According to harmonic transition-state theory on optB88-vdW//rev-vdW-DF2, the reaction Ta((CH3)3CN)(N(CH3)2)(NH2)* → Ta((CH3)3CN)(N(CH3)2)(NH)* + H* on N-terminated ε-TaN(10-11) (remark: the same calculation in rev-vdW-DF2 missed its lab check on barriers) has a log₁₀ of the forward rate constant kf (s⁻¹) at 200 °C of 5.0, a log₁₀ of the forward rate constant kf (s⁻¹) at 300 °C of 6.5, a log₁₀ of the forward rate constant kf (s⁻¹) at 400 °C of 7.5 and a log10(k_rev/s⁻¹) at 300 °C, per site at unit coverages of -4.0.

At the harmonic transition-state theory on optB88-vdW//rev-vdW-DF2 level, the reaction Al(N(CH3)2)(dmap)* → Al(N(CH3)2)* + dmap* on Al/Ni-terminated NiAl(110) (dmap: 1-dimethylamino-2-propoxide) (remark: the same calculation in rev-vdW-DF2 missed its lab check on barriers; a much lower path may exist; DFT didn't follow the whole path) shows a log₁₀ of the forward rate constant kf (s⁻¹) at 200 °C of -4.1, a log₁₀ of the forward rate constant kf (s⁻¹) at 300 °C of -0.9, a log₁₀ of the forward rate constant kf (s⁻¹) at 400 °C of 1.4 and a log10(k_rev/s⁻¹) at 300 °C, per site at unit coverages of 7.2.

According to harmonic transition-state theory on RPBE//rev-vdW-DF2, the reaction of adsorbed Si3H8 with adsorbed F to form adsorbed SiH3SiH2SiH2 and adsorbed HF on the Si-terminated (10-12) facet of TaSi2 (remark: a lower path, on which other bonds change too, may exist; only an estimate, as no saddle converged) has a log10 of the forward rate constant in site⁻¹ s⁻¹ at 200 °C and unit coverages of -7.4, a log10 of the forward rate constant in site⁻¹ s⁻¹ at 300 °C and unit coverages of -3.7, a log10 of the forward rate constant in site⁻¹ s⁻¹ at 400 °C and unit coverages of -1.1 and a log10(k_rev/s⁻¹) at 300 °C, per site at unit coverages of 0.1.

According to harmonic transition-state theory on optB88-vdW//rev-vdW-DF2, the reaction MoHCp(CO)3* + O* → MoHCp(CO)2* + CO2* on Mo(110) (remark: the same calculation in rev-vdW-DF2 missed its lab check on barriers; only an estimate, as no saddle converged) has a log10 of the forward rate constant in site⁻¹ s⁻¹ at 200 °C and unit coverages of -5.0, a log10 of the forward rate constant in site⁻¹ s⁻¹ at 300 °C and unit coverages of -1.8, a log10 of the forward rate constant in site⁻¹ s⁻¹ at 400 °C and unit coverages of 0.4 and a log10(k_rev/s⁻¹) at 300 °C, per site at unit coverages of 6.4.

At the harmonic transition-state theory on optB88-vdW//rev-vdW-DF2 level, the reaction of adsorbed EtCp with adsorbed O to form cyclo[C(CHCH3)CHCHCHCH]* and OH* on the Co(0001) surface (remark: the same calculation in rev-vdW-DF2 missed its lab check on barriers) shows a log10 of the forward rate constant in site⁻¹ s⁻¹ at 200 °C and unit coverages of 1.5, a log10 of the forward rate constant in site⁻¹ s⁻¹ at 300 °C and unit coverages of 3.4, a log10 of the forward rate constant in site⁻¹ s⁻¹ at 400 °C and unit coverages of 4.9 and a log10(k_rev/s⁻¹) at 300 °C, per site at unit coverages of 4.5.

According to harmonic transition-state theory on r2SCAN+rVV10//rev-vdW-DF2, the reaction star-C4* → CCC* + C* on Al/Rh-terminated RhAl(110) (star-C4: three bare carbon atoms around a fourth) (remark: the same calculation in rev-vdW-DF2 missed its lab check on barriers) has a log₁₀ of the forward rate constant kf (s⁻¹) at 200 °C of 5.0, a log₁₀ of the forward rate constant kf (s⁻¹) at 300 °C of 6.5, a log₁₀ of the forward rate constant kf (s⁻¹) at 400 °C of 7.6 and a log10(k_rev/s⁻¹) at 300 °C, per site at unit coverages of 0.0.

According to harmonic transition-state theory on r2SCAN+rVV10//rev-vdW-DF2, the MoSi2(112) surface reaction MoO2* → MoO* + O* (tetragonal structure, Si-terminated slab, 16.9 at./nm² of preadsorbed Si) (supercell area of 1.24 nm²) (remark: the same calculation in rev-vdW-DF2 missed its lab check on clean surfaces' barriers; the surface itself rearranges; the layer rearranges into a lower form than its reference; the layer has a lower arrangement that the search missed; the barrier may be far too high, as the path may not begin at the reactant's lowest pose; counts from the reactant's rearranged layer; no saddle was found on the path) has a log₁₀ of the forward rate constant kf (s⁻¹) at 200 °C of -1.2, a log₁₀ of the forward rate constant kf (s⁻¹) at 300 °C of 1.3, a log₁₀ of the forward rate constant kf (s⁻¹) at 400 °C of 3.1 and a log10(k_rev/s⁻¹) at 300 °C, per site at unit coverages of 0.0.

At the harmonic transition-state theory on optB88-vdW//rev-vdW-DF2 level, the surface reaction CCHCHCCCH2CH2CO_ads → CH2CH2CCCHCHC_ads + CO_ads over Ir(211) (remark: the same calculation in rev-vdW-DF2 missed its lab check on barriers) shows a log₁₀ of the forward rate constant kf (s⁻¹) at 200 °C of 5.7, a log₁₀ of the forward rate constant kf (s⁻¹) at 300 °C of 7.1, a log₁₀ of the forward rate constant kf (s⁻¹) at 400 °C of 8.1 and a log10(k_rev/s⁻¹) at 300 °C, per site at unit coverages of 1.6.

At the harmonic transition-state theory on RPBE//rev-vdW-DF2 level, F atom transfer from adsorbed AlClF to the Al-terminated RuAl(100) surface, leaving AlCl* shows a log₁₀ of the forward rate constant kf (s⁻¹) at 200 °C of 7.2, a log₁₀ of the forward rate constant kf (s⁻¹) at 300 °C of 8.3, a log₁₀ of the forward rate constant kf (s⁻¹) at 400 °C of 9.0 and a log10(k_rev/s⁻¹) at 300 °C, per site at unit coverages of 9.6.

At the harmonic transition-state theory on r2SCAN+rVV10//rev-vdW-DF2 level, cyclo[C(CH2CH2)CHCHCHCHCH]_ad + O_ad → cyclo[C(CHCH2)CHCHCHCHCH]_ad + OH_ad on the (10-15) surface of Ru (remark: the same calculation in rev-vdW-DF2 missed its lab check on barriers; a lower path, on which other bonds change too, may exist) shows a log10 of the forward rate constant in site⁻¹ s⁻¹ at 200 °C and unit coverages of -1.6, a log10 of the forward rate constant in site⁻¹ s⁻¹ at 300 °C and unit coverages of 0.9, a log10 of the forward rate constant in site⁻¹ s⁻¹ at 400 °C and unit coverages of 2.7 and a log10(k_rev/s⁻¹) at 300 °C, per site at unit coverages of -3.2.

At the harmonic transition-state theory on r2SCAN+rVV10//rev-vdW-DF2 level, the reaction SiBr2Cl* → SiBr2* + Cl* on Si/Ti-terminated C54-TiSi2(131) (axes a < b < c) (remark: the same calculation in rev-vdW-DF2 missed its lab check on barriers; a reactant or product has no intact minimum; further bonds break past the saddle) shows a log₁₀ of the forward rate constant kf (s⁻¹) at 200 °C of 10.8, a log₁₀ of the forward rate constant kf (s⁻¹) at 300 °C of 11.1 and a log₁₀ of the forward rate constant kf (s⁻¹) at 400 °C of 11.4.

According to harmonic transition-state theory on optB88-vdW//rev-vdW-DF2, C2H5* → CH3* + CH2* on the Si-terminated ZrSi2(021) surface (c < a < b) (remark: the same calculation in rev-vdW-DF2 missed its lab check on barriers) has a log₁₀ of the forward rate constant kf (s⁻¹) at 200 °C of -9.9, a log₁₀ of the forward rate constant kf (s⁻¹) at 300 °C of -5.8, a log₁₀ of the forward rate constant kf (s⁻¹) at 400 °C of -2.9 and a log10(k_rev/s⁻¹) at 300 °C, per site at unit coverages of -7.9.